KAlS2 (I-42d) by PET-OMAD-S+D3(BJ) (machine-learned potential) (remark: without LO-TO splitting) -> top zone-centre optical mode 466 cm-1
chalcopyrite MgP₂Sn by r2SCAN -> calculated min. direct gap 1.772 eV
spinel cadmium indium oxide (#227), (111) in-plane biaxial strain of -2.4% by PBEsol (remark: without LO-TO splitting) -> top zone-centre optical mode 605 cm-1
CaCl₂Cs₂I₂ (#139), uniaxially strained by +3% along [100] by r2SCAN+D3(BJ)-ATM+SOC -> strain energy E_s 3.648 meV/atom, stress along the uniaxial loading direction (positive for tension) 0.928 GPa
SnPb3S3Se (R3m) by r2SCAN (remark: without LO-TO splitting) -> top zone-centre optical mode 231 cm-1
Pb₄Se₂SnTe₃ (#160) by r2SCAN -> directionally averaged hole effective mass (harmonic mean) 0.155 m_0
CsAlC2S3O3 (P1) by DD-RSH-CAM -> calculated band-gap energy 4.29 eV
ScGaAl2N4 (Cmmm) by r2SCAN -> lattice parameter along the a axis 5.951 Å, unit cell dimension b 8.414 Å, unit cell dimension c 3.000 Å, density 4.968 g/cm^3, mean NN distance 2.086 Å
AlB2-type hafnium diboride by HSE06 (remark: doubtful: it includes the strain energy of another functional's geometry) -> formation enthalpy -1.09 eV per atom [experiment: formation enthalpy -336.1 kJ/mol (298 K)]
AsIRa₂ (#166) by SOGGA -> volume 43.4 Å^3/atom
CsRbHCl (R3m), +0.8% biaxial strain in the (0001) plane by TPSS -> calculated min. direct gap 4.016 eV
Au₂Ba₃Cl₂O₄Sr (#8) by HSE06 -> calculated band-gap energy 3.56 eV
NbS₂Te₂Zr (#8) by r2SCAN -> D(E) averaged from about 0.2 eV below to about 0.2 eV above E_F 0.471 states/eV per atom
MoP4 (C2/c) by HSE06 -> formation enthalpy -0.42 eV per atom
GeI₄Li₂ (#12) by HSE06 -> calculated band-gap energy 2.74 eV
LaTe2 (C2/m), +1.5% uniaxial strain along [100] by WC -> calculated band-gap energy 0.51 eV
CuPN2 (I-42d), +2.4% uniaxial strain along [001] by HSE06 -> calculated min. direct gap 3.811 eV
Hg3CdSe4 (R3m) by PET-OMat-S (machine-learned potential) -> volume 30.6 Å^3/atom
BaSSrTe (#160) by r2SCAN -> volume 35.2 Å^3/atom
chalcopyrite ZnSiAs2 (I-42d) by DD-RSH-CAM -> calculated band-gap energy 1.70 eV [experiment: band gap 1.74 eV]
Ga₂GeZr (#123) by PET-MAD-S 1.6 (machine-learned potential) (remark: doubtful: it relaxed to a cell whose proportions differ from the given one's by over 8%) -> formation enthalpy -0.39 eV per atom
Ca₂CuS₃ (#71) by r2SCAN -> lowest zone-center optical phonon frequency (negative if imaginary) 84.97 cm-1
BiLi₂Rb (#160) by LDA (remark: doubtful: it includes the strain energy of another functional's geometry) -> formation enthalpy -0.51 eV per atom
AlN₄Sc₃ (#12), (001) in-plane biaxial strain of -0.75% by r2SCAN -> maximum distance from N to its first-shell neighbors 2.276 Å, out-of-plane strain normal to (001) 0.462 %
Hf2ZrS2Se4 (C2/m) by r2SCAN+D3(BJ) -> volume 24.5 Å^3/atom
Pb₇SnTe₈ (#123) by PET-OMat-S (machine-learned potential) (remark: without LO-TO splitting) -> top zone-centre optical mode 100 cm-1
B2PAs (I-42d), +1.6% biaxial strain in the (100) plane by PBE0-1/3 -> calculated band-gap energy 2.76 eV
Nb2PdSi2 (Immm), -1.5% uniaxial strain along [100] by r2SCAN (remark: without LO-TO splitting) -> top zone-centre optical mode 496 cm-1
HfTaW2C4 (Cmmm) by r2SCAN -> volume 11.0 Å^3/atom
AgAlIn₄Te₈ (#111) by PET-OMAD-S (machine-learned potential) -> incompressibility 26 GPa
Bi₂Ge₃SeTe₅ (#160) by rVV10 -> lowest zone-center optical phonon frequency (negative if imaginary) 23.58 cm-1
YSbV2O8 (P2) by PBEsol (remark: without LO-TO splitting) -> top zone-centre optical mode 915 cm-1